{"compound": "hexagonal W2N3", "system": "P_N defect (3-fold site), 1 in 24", "method": "vdW-DF-C09", "mean density of states in a window of roughly ±0.4 eV centred on EF [states/eV per atom]": 0.363}
{"compound": "Ge2 La1 Mg1 Ru2", "space_group": "P4mm, No. 99", "system": "neutral Ge_Ru defect, 24-atom cell", "method": "MS1", "mean density of states in a window of roughly ±0.4 eV centred on EF [states/eV per atom]": 0.454}
{"compound": "Zr3SSe3Te2", "space_group": "P3m1", "system": "Nb substituting for Zr (site 3 of 3), 1 in 12", "method": "r2SCAN+D3(BJ)", "mean density of states in a window of roughly ±0.4 eV centred on EF [states/eV per atom]": 0.296}
{"compound": "CrB-type ScSi", "space_group": "Cmcm, No. 63", "system": "Bi_Sc defect, 25% Bi", "method": "HSE06", "mean density of states in a window of roughly ±0.4 eV centred on EF [states/eV per atom]": 0.383}
{"compound": "2H-Ag", "system": "Li_Ag defect, 4.17% Li", "method": "HSE06", "remark": "doubtful", "mean density of states in a window of roughly ±0.4 eV centred on EF [states/eV per atom]": 0.208}
{"compound": "Eu1 Rb1 S2", "space_group": "R-3m, No. 166", "system": "As_S defect, 1 in 14", "method": "PBEsol", "mean density of states in a window of roughly ±0.4 eV centred on EF [states/eV per atom]": 1.424, "spin polarization P close to the Fermi level [%]": 91.76, "net spin magnetic moment per cell [μ_B]": 41, "max. atomic spin moment ms [μ_B]": 6.370}
{"compound": "211 MAX phase Ta2AlC", "system": "Sn_Al defect, 1 in 8", "method": "PBEsol", "mean density of states in a window of roughly ±0.4 eV centred on EF [states/eV per atom]": 0.330}
{"compound": "Cl1 H1 Sc1", "space_group": "R-3m, No. 166", "system": "neutral V_H defect, 24-atom cell", "method": "rVV10", "mean density of states in a window of roughly ±0.4 eV centred on EF [states/eV per atom]": 0.150}
{"compound": "Ag4 Au1 Ba5", "space_group": "P4/mmm, No. 123", "system": "neutral V_Ba defect (site 1 of 3), 40-atom cell", "method": "PBEsol", "mean density of states in a window of roughly ±0.4 eV centred on EF [states/eV per atom]": 0.761}
{"compound": "Nb2RuB2", "space_group": "P4/mnc", "method": "HSE06", "mean density of states in a window of roughly ±0.4 eV centred on EF [states/eV per atom]": 0.399}
{"compound": "Ag3Cu7", "space_group": "R-3m", "method": "PBEsol", "mean density of states in a window of roughly ±0.4 eV centred on EF [states/eV per atom]": 0.290, "Voigt–Reuss–Hill shear modulus [GPa]": 46.84, "Young's modulus (Voigt–Reuss–Hill average) [GPa]": 126.9, "C11 [GPa]": 228.4, "C12 [GPa]": 113.3, "C13 [GPa]": 97.62}
{"compound": "C1 Co2 Fe1 Sc1", "space_group": "P4/mmm, No. 123", "system": "Ni_Co defect, 1 in 12", "method": "PBEsol", "mean density of states in a window of roughly ±0.4 eV centred on EF [states/eV per atom]": 0.664, "spin polarization P close to the Fermi level [%]": -22.68, "net spin magnetic moment per cell [μ_B]": 4.975, "max. atomic spin moment ms [μ_B]": 0.471}
{"compound": "Co2 Ga3", "space_group": "P-3m1, No. 164", "system": "Hg_Ga defect (11-fold site), 5.56% Hg", "method": "PBEsol", "mean density of states in a window of roughly ±0.4 eV centred on EF [states/eV per atom]": 0.800}
{"compound": "Nb2 Ni7", "space_group": "C2/m, No. 12", "system": "vanadium substitutional on niobium, 25% V", "method": "r2SCAN+rVV10", "mean density of states in a window of roughly ±0.4 eV centred on EF [states/eV per atom]": 0.909}
{"compound": "Ag3 Al5", "space_group": "P3m1, No. 156", "system": "Zn_Ag defect (site 2 of 6), 16.7% Zn", "method": "HISS", "mean density of states in a window of roughly ±0.4 eV centred on EF [states/eV per atom]": 0.272}
{"compound": "Ni9 Sb2 Ti1", "space_group": "P4/mmm, No. 123", "system": "neutral Ti_Ni defect (site 4 of 4), 48-atom cell", "method": "OFR2", "mean density of states in a window of roughly ±0.4 eV centred on EF [states/eV per atom]": 0.709}
{"compound": "AlB2-type MgB2", "method": "AM05", "mean density of states in a window of roughly ±0.4 eV centred on EF [states/eV per atom]": 0.234}
{"compound": "HfTi2ZrO", "space_group": "P4/mmm", "method": "LDA", "mean density of states in a window of roughly ±0.4 eV centred on EF [states/eV per atom]": 0.957}
{"compound": "anti-CdI2-type Ta2C", "method": "r2SCAN-L", "mean density of states in a window of roughly ±0.4 eV centred on EF [states/eV per atom]": 0.264}
{"compound": "Co8 Nb1 Zr3", "space_group": "R3m, No. 160", "method": "PBEsol", "mean density of states in a window of roughly ±0.4 eV centred on EF [states/eV per atom]": 1.294}
{"compound": "Bi6 Ca1 La1", "space_group": "P4/mmm, No. 123", "system": "Si_Bi defect (next to 8 Bi and 4 Ca), 1 in 24", "method": "HSE06", "mean density of states in a window of roughly ±0.4 eV centred on EF [states/eV per atom]": 0.486}
{"compound": "N1 Ni2 Si2 Sr1", "space_group": "I4/mmm, No. 139", "system": "neutral V_N defect, 30-atom cell", "method": "HSE06", "mean density of states in a window of roughly ±0.4 eV centred on EF [states/eV per atom]": 0.335}
{"compound": "Si3 V5", "space_group": "P6_3/mcm, No. 193", "system": "As_Si defect, 1 in 12", "method": "PBEsol", "mean density of states in a window of roughly ±0.4 eV centred on EF [states/eV per atom]": 0.883, "net spin magnetic moment per cell [μ_B]": 0.000, "max. atomic spin moment ms [μ_B]": 0.000}
{"compound": "Pd9 Ti2 Y1", "space_group": "P4/mmm, No. 123", "method": "rev-vdW-DF2", "mean density of states in a window of roughly ±0.4 eV centred on EF [states/eV per atom]": 0.356}